Simulation summary

Tl4SnTe3 (space group I4/mcm, tetragonal), 119Sn Mössbauer spectrum | r2SCAN+rVV10 | chemical isomer shift of tin relative to SnO2 or CaSnO3: 3.59 mm/s | Sn quadrupole splitting: 0.21 mm/s | EFG Vzz (Sn): -2.50 ×10²¹ V/m² | EFG asymmetry (Sn): 0.00